Simulation summary

formula; case; method; remark; d_avg of the bonds involved in the stretching mode [Å]
low-cristobalite SiO₂(101) (single-silanol coverage: 4.9 nm⁻²); band of the O-H stretch of hydrogen-bonded OH bonded to Si (one mode per cell) at the reacting site after the step O-Hf(C5H5)(OH)2* + H2O → O-Hf(OH)3* + CpH (earlier: HfCp(NMe2)3 binds at O-H and loses NMe2 as HNMe2, then H2O replaces the grafted group's NMe2 with OH, releasing HNMe2 (twice)), cell area 1.6 nm²; DFT-PBEsol; the product may have lower forms; 1.019